MACE-MPA-0+D3(BJ) (machine-learned potential) predicts that ordered Ga0.4Al0.6P (space group No. 8) (+1.5% [100] uniaxial strain, lateral dimensions fixed) has an energy difference ΔE with respect to the unstrained lattice of 2.389 meV per atom and a uniaxial normal stress (compression negative) of 2.503 GPa. r2SCAN gives Cu2Se2SnTe2Zn (space group No. 5) (under uniaxial strain of +2.25% in the [001] direction) an energy difference ΔE with respect to the unstrained lattice of 1.749 meV per atom and a uniaxial normal stress (compression negative) of 1.036 GPa. r2SCAN gives Ag2Se3Sn (space group No. 36) (under biaxial strain of -1.5% in the (001) plane) an energy difference ΔE with respect to the unstrained lattice of 2.587 meV per atom and an average in-plane stress (tensile positive) of -0.974 GPa. PBEsol predicts that In3NP2 (space group P3m1) (-1.6% biaxial strain in the (0001) plane) has an energy difference ΔE with respect to the unstrained lattice of 5.278 meV per atom and an average in-plane stress (tensile positive) of -2.279 GPa.